Calculated properties

Bi2Sb6SeS5Te6 [Pm] by PBE+D3(BJ) -> electron effective mass m* 0.16 m₀
Zr4Se4TeS3, free-standing 2D crystal by r²SCAN (remark: doubtful) -> electron affinity 5.19 eV
karrooite (MgTi2O5), (001) surface, 15.2 Å film by GGA-PBEsol -> calculated electronic band gap 2.10 eV [experiment: bulk MgTi2O5 (Cmcm): band gap = 3.6 eV (298 K)]
CuSnO2 [P4mm], sheet, 1 layer by PBE+D3(BJ) -> WF 5.06 eV
NaCl-type LaSe, (110) surface, 8.5 Å film by DFT-LDA -> surface energy per unit area 1.11 J/m^2
MoWO4 [P-6m2] by PET-OMAD-S+D3(BJ) (machine-learned potential) -> volume 11.3 Å3/atom
LiCuClBr [P3m1], (11-20) surface, 15.5 Å film by HSE -> ionization potential 6.20 eV
indium aluminum arsenide InAl5As6 [P3m1], neutral Al vacancy (site 3 of 5), 48-atom cell by GGA-PBEsol -> mean outward NN displacement Δr around the defect -0.138 Å, largest atomic shift in the host crystal 0.293 Å
aluminum indium gallium nitride Al10InGaN12 [C2/m] by GGA-PBEsol -> E_form -1.11 eV atom⁻¹
Ga4TeSeS2, sheet by DFT-LDA (remark: doubtful) -> electron affinity 4.13 eV
vanadium molybdenum nitride VMoN2 [P-3m1], (10-10) surface, 7.2 Å film by r²SCAN -> DOS near EF (about ±0.2 eV) 0.628 states/eV per atom
Ga3Al3As2Sb4 [P1], Sn substituting for Sb (site 2 of 4), 1 in 8 by r²SCAN -> substitution energy E_sub 1.02 eV
InGaO3 [R3c] by GGA-PBE -> E_form -1.64 eV atom⁻¹
In2AlAs3 [I-4m2] by GGA-PBE -> volume 27.4 Å3/atom
ordered Hf0.5Zr0.5 [R-3m], Sc at the Hf position, 25% Sc by r²SCAN -> DOS near EF (about ±0.4 eV) 1.409 states/eV per atom
TiGe2O6 [C2] by MACE-MPA-0 (machine-learned potential) -> isotropic aggregate VS 2.463 km s⁻¹, Debye characteristic temperature from elastic data 318.4 K